Computed values

[r2SCAN+D3(BJ)] Li4In2PbSn (R-3m): density of states N(E) averaged over approximately E_F ± 0.2 eV = 0.300 states/eV per atom
[DFT-LDA] PbWS3Se (P3m1), on the lattice of SnWS3Se: density of states N(E) averaged over approximately E_F ± 0.2 eV = 0.344 states/eV per atom
[WC] WO2 (P42/mnm, no. 136), constrained to the SnO2 lattice: density of states N(E) averaged over approximately E_F ± 0.2 eV = 0.921 states/eV per atom
[GGA-PBE] Hf3TiN4 (Pm-3m), +1.5% uniaxial strain along [111], other dimensions held: density of states N(E) averaged over approximately E_F ± 0.2 eV = 0.404 states/eV per atom, energy difference ΔE with respect to the unstrained lattice = 2.937 meV per atom, axial stress under uniaxial loading (tensile positive) = 6.281 GPa
[GGA-PBE] NiCu2Ti (F-43m, no. 216): density of states N(E) averaged over approximately E_F ± 0.2 eV = 0.902 states/eV per atom, mean Fermi velocity ⟨v_F⟩ = 3.175 10⁵ m/s
[rVV10] α-Sn (remark: doubtful): density of states N(E) averaged over approximately E_F ± 0.2 eV = 0.111 states/eV per atom
[DFT-LDA] Pt2SSeTe2 (Pm, no. 6), (001) biaxial strain, ε = +2%: density of states N(E) averaged over approximately E_F ± 0.2 eV = 0.330 states/eV per atom
[PBE+rVV10L] Hf4PtZn (C2/m): density of states N(E) averaged over approximately E_F ± 0.2 eV = 0.620 states/eV per atom
[GGA-PBE] ZrVN2 (P-3m1, no. 164): density of states N(E) averaged over approximately E_F ± 0.2 eV = 0.610 states/eV per atom, mean Fermi velocity ⟨v_F⟩ = 2.923 10⁵ m/s, spin polarisation in the vicinity of the Fermi level = 13.09 %, largest local spin magnetic moment μ_spin = 0.643 Bohr magnetons
[RPBE] Ba2ZrTaO6 (P4/mmm, no. 123), uniaxial ε_[100] = +2%, ε_⊥ = 0: density of states N(E) averaged over approximately E_F ± 0.2 eV = 0.205 states/eV per atom
[r²SCAN] ReMoO6 (P4mm, no. 99): density of states N(E) averaged over approximately E_F ± 0.2 eV = 0.178 states/eV per atom, modulus of rigidity (Hill average) = 97.80 GPa, E_VRH = 251.2 GPa, elastic modulus C11 = 362.5 GPa, elastic modulus C12 = 220.6 GPa, elastic modulus C13 = 113.3 GPa
[GGA-PBE] KFe2PBr (I4mm, no. 107), P = 2 GPa: density of states N(E) averaged over approximately E_F ± 0.2 eV = 0.572 states/eV per atom, spin polarisation in the vicinity of the Fermi level = -42.45 %, largest local spin magnetic moment μ_spin = 2.465 Bohr magnetons
[revPBE] CuO, nanosheet, in-plane uniaxial ε = +2.4%, ⊥ shortest lattice translation: density of states N(E) averaged over approximately E_F ± 0.2 eV = 0.445 states/eV per atom
[RPBE] Pb2RuSnO6 (I4/m): density of states N(E) averaged over approximately E_F ± 0.2 eV = 0.447 states/eV per atom, spin polarisation in the vicinity of the Fermi level = -94.93 %, largest local spin magnetic moment μ_spin = 1.329 Bohr magnetons
[GGA-PBEsol] PbSi2 (I-4m2, no. 119) (remark: doubtful): density of states N(E) averaged over approximately E_F ± 0.2 eV = 0.078 states/eV per atom
[GGA-PBE] Hf3NbN4 (R-3m, no. 166), -3% equibiaxial strain in (0001), other strain components zero (remark: doubtful): density of states N(E) averaged over approximately E_F ± 0.2 eV = 0.337 states/eV per atom, energy difference ΔE with respect to the unstrained lattice = 44.18 meV per atom